transition-state theory on r²SCAN+rVV10 predicts that the etch step (*O)3SiH + HCl(g) → (*O)2SiHCl + *OH (HCl breaking the Si-O back bond) on α-cristobalite SiO2(101) with 4.9 Si-H per nm² (1.63 nm² cell) (remark: this method missed its lab check on barriers) has a log₁₀ of the barrier-crossing rate (s⁻¹ per free site) from the gas phase at 25 °C and 1 Torr of -17.1, a log₁₀ of the barrier-crossing rate (s⁻¹ per free site) from the gas phase at 250 °C and 1 Torr of -8.8, a log₁₀ of the barrier-crossing rate (s⁻¹ per free site) from the gas phase at 600 °C and 1 Torr of -4.3, a log₁₀[k(25 °C)/s⁻¹] for reaction from the adsorbed complex of -11.8, a log₁₀[k(250 °C)/s⁻¹] for reaction from the adsorbed complex of -1.9 and a log₁₀[k(600 °C)/s⁻¹] for reaction from the adsorbed complex of 3.3.